Compound, Case, Method, Remark, Thermodynamic transition level ε(0/-1) referenced to the valence band maximum of monoclinic HfO₂ [eV]
oxygen at an interstitial site near the junction of monoclinic-phase HfO₂(001) and amorphous SiO₂, "5.2 Å into the amorphous SiO2 from interface 2, bonded to 1 O + 2 Si at charge +1, bonded to 2 Si at charge -2", r²SCAN, one site in one model; a metastable level in HSE06; the same calculation in HSE06 missed its lab check, 2.04